First-principles data

- fcc Cu(111) / D019 Al3Y(0001) junction, listed from the bottom up, matched at 19:3 surface cells, strained by up to 0.5%, each crystal's close-packed rows turned from the last one's by 7°: r2SCAN + Landauer transport (remark: this method missed its lab check on sharp joins of pure metals; an idealized interface) specific resistance 1.12 fΩ m², mean electron reflection probability (incident from the lower Cu) 63.9 %, mean electron reflection probability (incident from the upper Al3Y) 26.8 %, Landauer conductance per area 0.4038 ×10¹⁵ S/m²
- monoclinic HfO2 in P21/c, vacancy of Hf next to a vacancy of O, charge -3, spin 1/2, on the O site with 3 Hf at a mean 2.08 Å, about C1 symmetry, nucleus: Hf with 7 O at 2.05 to 2.25 Å, 3.37 Å from the atom with the most spin: r2SCAN on HSE06 geometries net spin on the atom (in its Voronoi cell) 0.010 electrons
- OH-terminated amorphous TiO2 (4.1 OH nm⁻²), reaction MoCl5 → MoCl4* + Cl* at a full inhibitor layer of (dimethylamino)trimethylsilane (bound by SiMe3(NMe2) + H* → SiC3H9* + C2H7N; 3.4 per nm²), 1.46 nm² cell: rev-vdW-DF2//r2SCAN+rVV10 (remark: not checked against measurements; one patch of a glass that a learned potential made) reaction energy (from the separated reactants to the adsorbed products) -0.35 eV
- aqueous [RuO3(OH)(H2O)]⁻, trigonal bipyramidal, triplet: B3LYP-D4/C-PCM with no outer waters highest harmonic wavenumber 3794 cm-1
- thermal ALD of Mo on Mo(110) from Mo((CH3)3CN)2Cl2, then AlH3(N(CH3)3), doses: 10 Pa for 2 s then 100 Pa for 10 s, with 5 s purges: a mean-field microkinetic model on rev-vdW-DF2 (worse than guessing on published processes) (remark: this model missed its lab check; the model has no sink for the precursor's carbon, so any that stays limits growth; by-products leave only because the model's crowding weakens their binding; the cycles deposit an excess of the co-reactant's metal, off the film's composition, with solid AlN favoured; the co-reactant alone keeps depositing its own metal) net Mo growth per cycle (400 °C) 0.53 atoms/nm²
- a shorted capacitor of polar (Pca21) ZrO2 (111) between W(111) electrodes, 6 cation planes thick, bcc W strained to fit the film, abrupt single-domain model, polarization counted from cubic fluorite: PBEsol on r2SCAN+rVV10 geometries (remark: the same calculation in r2SCAN+rVV10 missed its lab check; the electrode is strained by up to 7.2%; includes any change in the interface's bonding) change in the electron barrier on polarization switching (pointing away from the electrode minus toward it) -0.15 eV
- gaseous Ir(Me-amd)⁺, doublet, cation of: (N,N'-dimethylacetamidinato)iridium: ωB97X-D3(BJ) Hirshfeld charge on the Ir atom 0.45 e, Hirshfeld charge on the N,N'-dimethylacetamidinato ligand 0.55 e, Hirshfeld spin population on the Ir atom 0.74, Hirshfeld spin population on the N,N'-dimethylacetamidinato ligand 0.26
- SiCl3F adsorbed on Si-terminated hexagonal MoSi2(10-11): rev-vdW-DF2 (remark: this method missed its lab check on binding energies) harmonic free energy of adsorption at 10 Pa (200 °C) 0.80 eV, harmonic free energy of adsorption at 10 Pa (300 °C) 1.04 eV, harmonic free energy of adsorption at 10 Pa (400 °C) 1.27 eV
- neutral Kr atom interacting with a neutral Sn atom in vacuum, lowest electronic state found, relative to the separate atoms: scalar-relativistic ωB97M-V (remark: not checked against measurements) interaction energy (0.3 Å apart) 10664.8 eV, interaction energy (0.35 Å apart) 7272.2 eV, interaction energy (0.4 Å apart) 5117.7 eV, interaction energy (0.45 Å apart) 3607.7 eV, interaction energy (0.5 Å apart) 2624.2 eV, interaction energy (0.6 Å apart) 1502.2 eV
- F⁻ attack in aqueous solution that breaks the Si–Si bond of SiHF-Si on a (100)-type edge of a ten-atom silicon cage passivated with hydrogen, 3 further explicit waters, etchant at 1 mol/L, associative path: ωB97M-V/C-PCM//B3LYP-D4 (remark: this method missed its lab check; no saddle was found, so a constrained structure stands in for it; in ωB97M-V/SMD it lies below a neighboring minimum, so is no barrier from that side) Gibbs energy of the first transition state relative to the separated reactants (Si-F forms, 25 °C) 41.0 kJ/mol
- Hf2CuSi4 in Cmcm, r2SCAN structure, axes c < a < b: DFT (PBEsol) ballistic conductance per area (across the (111) plane) 0.350 ×10¹⁵ S/m²
- the gas-phase dissociative ionization e⁻ + Ag(PH3) → Ag + PH3⁺ + 2 e⁻: B2GP-PLYP-D3(BJ)//ωB97X-D3(BJ) (remark: not checked against measurements) thermochemical threshold energy at 0 K 9.90 eV
- gas-phase dissociation SeH(OEt) → SeH + OEt: B2GP-PLYP-D3(BJ)//ωB97X-D3(BJ) (remark: not checked against measurements; a structure keeps a stray imaginary mode) bond dissociation energy at 0 K 2.13 eV
- cubic diamond (C), arsenic interstitial defect, charge +2, 1 unpaired electron: DFT (r2SCAN) on-site force constant of As (softest direction) 44.1 eV/Å², on-site force constant of As (intermediate direction) 53.1 eV/Å², on-site force constant of As (stiffest direction) 55.7 eV/Å²
- InP in F-43m, #216, in compression along [100], other stresses relaxed: DFT (r2SCAN) transverse strain (along [010], at 24% compressive strain) 9.9 %, transverse strain (along [010], at 26% compressive strain) 10.8 %, transverse strain (along [010], at 28% compressive strain) 11.7 %, transverse strain (along [010], at 30% compressive strain) 12.6 %
- F⁻-induced Si–O scission of SiF3-OSi(NH2)3 (SiON cluster model) in water, 3 further explicit waters, etchant at 1 mol/L, associative path: r2SCAN-D4/SMD//B3LYP-D4 (remark: this method missed its lab check) Gibbs energy barrier at 25 °C (largest rise from the reactants or any minimum reached first) 44.3 kJ/mol, log10 of the Eyring rate per bond in s⁻¹ (25 °C, 1 mol/L of etchant) 5.0
- gaseous SiF2(OSiMe3), name: difluoro(trimethylsiloxo)silicon: binary-encounter-Bethe (BEB) theory on Hartree-Fock orbitals with an ωB97M-V threshold (remark: not checked against measurements) peak total electron-impact ionization cross section 16.3 Å², electron energy at the peak of the ionization cross section 84 eV
- conversion of the ring species cyclo[C(CHCH3)CHCHCHCHCH]* to cyclo[C(CHCH2)CHCHCHCHCH]* with release of H* onto Ru(10-11): r2SCAN+rVV10//rev-vdW-DF2 (remark: not checked against measurements) reaction energy (each species adsorbed separately) -0.67 eV
- uncovered (111) face of CoSi2 with a terminal silicon–cobalt–silicon trilayer, Cl atom (bonded to Si of the surface) of reacted ClF3 (split into Cl (on Si) and 3 × F (on Si)), coverage 0.91 per nm²: r2SCAN+rVV10 (remark: other products may be lower) bond length Cl-Si (to the surface) 2.06 Å, height above the adsorbate-free surface's top heavy atom 1.9 Å
- H-transfer step from adsorbed SiH(CH3)3 to the Ir(111) surface, SiH(CH3)3* → Si(CH3)3* + H*: optB88-vdW//rev-vdW-DF2 (remark: not checked against measurements) reaction energy (each species adsorbed separately) -1.39 eV
- single layer of SnS-type GeS, at -2% strain along the zigzag axis with the other axis held, uniform polarization reversal at fixed lattice, s is the path length over all atoms: r2SCAN+rVV10 (remark: not checked against measurements; the gap closes away from the polar form, so it's sensitive to the k-mesh) energy relative to the start at s = 0.21 Å 101.9 meV per 4-atom cell, energy relative to the start at s = 0.42 Å 399.5 meV per 4-atom cell, energy relative to the start at s = 0.67 Å 623.0 meV per 4-atom cell, energy relative to the start at s = 1.1 Å 302.9 meV per 4-atom cell, energy relative to the start at s = 1.45 Å 261.5 meV per 4-atom cell
- diamond-cubic Ge in Fd-3m, O on Ge's site, net spin 1 μB at charge -1 and 0 μB at charge -2: HISS (remark: it has rearranged away from the named sites; such values missed their lab check) vertical emission energy if radiative (electron capture at charge -1) 0.14 eV, vertical photoionization energy (electron release from charge -2) 0.43 eV, vertical emission energy if radiative (hole capture at charge -2) 0.63 eV, vertical photoionization energy (hole release from charge -1) 0.92 eV
- SiH2N(C(CH3)(NCH(CH3)2))(CH(CH3)2)* on NiSi2(111) (Si termination): rev-vdW-DF2 (remark: this method missed its lab check) formation energy (against CH4(g), NH3(g), SiH4(g) and H2(g)) 5.01 eV
- zincblende SiC, tantalum atom occupying a carbon lattice site, charge +3, Ta relaxed off the site, like an interstitial beside a vacancy: DFT (PBEsol) distance from Ta to C (the 3 nearest C among the neighbors of Ta and of its starting site) 2.11 Å, stretching force constant between Ta and C (the 3 nearest C among the neighbors of Ta and of its starting site) 11.8 eV/Å², distance from Ta to Si (the 3 nearest Si among the neighbors of Ta and of its starting site) 2.34 Å, stretching force constant between Ta and Si (the 3 nearest Si among the neighbors of Ta and of its starting site) 17.6 eV/Å², distance from Ta to Si (the 4th nearest Si among the neighbors of Ta and of its starting site) 3.14 Å, stretching force constant between Ta and Si (the 4th nearest Si among the neighbors of Ta and of its starting site) -0.1 eV/Å²